Simulation summary

Calculations on Mg3HfZr2Ir3Al3 (Imm2) with PET-OMAD-S (machine-learned potential) yield a bulk modulus B of 141 GPa.
With GGA-PBEsol, we obtain for tetragonal MoZn2Al (P4/mmm) a bulk modulus B of 152 GPa.
Calculations on rhombohedral KPO3 (R3m) with SevenNet-0 (machine-learned potential) yield a bulk modulus B of 11 GPa.
With SevenNet-0 (machine-learned potential), we obtain for tetragonal RuNiRh (I4mm) a bulk modulus B of 248 GPa.